Computed values

r²SCAN run on Al3In3PSb5 (No. 156), neutral In antisite on the Sb site (InSb) (site 2 of 5), 36-atom supercell finished: mean outward shift of the defect site's first shell of neighbours = -0.018 Å, largest shift of a host atom = 0.108 Å
r²SCAN run on Zr2FeSi2 (C2/m), neutral Fe vacancy, 30-atom cell finished: mean outward shift of the defect site's first shell of neighbours = -0.064 Å, largest shift of a host atom = 0.112 Å
r²SCAN run on AlBa2O6Ru (No. 225), neutral O vacancy (VO), 30-atom supercell (remark: not the ground state) finished: mean outward shift of the defect site's first shell of neighbours = 0.102 Å, largest shift of a host atom = 0.199 Å
r²SCAN run on CrTi2ZrN4 (I4/mmm), neutral Zr vacancy, 32-atom cell finished: mean outward shift of the defect site's first shell of neighbours = 0.001 Å, largest shift of a host atom = 0.181 Å
r²SCAN run on CoO6Sc2Sn (No. 146), neutral Sc antisite on the Co site (ScCo), 40-atom supercell finished: mean outward shift of the defect site's first shell of neighbours = -0.021 Å, largest shift of a host atom = 0.079 Å
r²SCAN run on AuSbSn (No. 156), neutral Sn antisite on the Sb site (SnSb), 27-atom supercell finished: mean outward shift of the defect site's first shell of neighbours = 0.034 Å, largest shift of a host atom = 0.045 Å
r²SCAN run on Hf5In (No. 123), neutral In vacancy (VIn), 24-atom supercell finished: mean outward shift of the defect site's first shell of neighbours = -0.044 Å, largest shift of a host atom = 0.093 Å
r²SCAN run on Al2Ni2PtRu (No. 99), neutral Pt antisite on the Al site (PtAl) (8-fold site), 24-atom supercell finished: mean outward shift of the defect site's first shell of neighbours = 0.099 Å, largest shift of a host atom = 0.196 Å
r²SCAN+D3(BJ) run on Te8TiZr3 (No. 12), neutral Te vacancy (VTe) (site 1 of 4), 24-atom supercell finished: mean outward shift of the defect site's first shell of neighbours = 0.345 Å, largest shift of a host atom = 0.412 Å
r²SCAN run on Co2Cu5Pt (No. 65), neutral Pt antisite on the Co site (PtCo) (next to 2 Co, 8 Cu and 2 Pt), 32-atom supercell finished: mean outward shift of the defect site's first shell of neighbours = 0.044 Å, largest shift of a host atom = 0.102 Å
r²SCAN run on CdMg2O3 (No. 9), neutral O vacancy (VO) (site 1 of 3), 36-atom supercell finished: mean outward shift of the defect site's first shell of neighbours = -0.110 Å, largest shift of a host atom = 0.353 Å
r²SCAN run on Se3SiTl2 (No. 2), neutral Se vacancy (VSe) (site 2 of 3), 36-atom supercell (remark: doubtful: a label or description may not fit the structure that was computed) finished: mean outward shift of the defect site's first shell of neighbours = -0.300 Å
r²SCAN run on At6Cs2LuNa (No. 225), neutral At vacancy (VAt), 30-atom supercell finished: mean outward shift of the defect site's first shell of neighbours = -0.896 Å, largest shift of a host atom = 1.511 Å
GGA-PBEsol run on SbSe2Tl (No. 1), neutral Sb antisite on the Se site (SbSe) (site 1 of 4), 32-atom supercell (remark: doubtful: the result may have an error that comes from the set-up or the analysis) finished: mean outward shift of the defect site's first shell of neighbours = -0.004 Å
r²SCAN+D3(BJ) run on PtS4Se4Sn3 (No. 1), neutral Se antisite on the Sn site (SeSn) (site 2 of 3), 24-atom supercell finished: mean outward shift of the defect site's first shell of neighbours = -0.012 Å, largest shift of a host atom = 0.079 Å
r²SCAN run on Ca3Pd2 (No. 148), neutral Pd antisite on the Ca site (PdCa) (14-fold site), 30-atom supercell finished: mean outward shift of the defect site's first shell of neighbours = -0.113 Å, largest shift of a host atom = 0.298 Å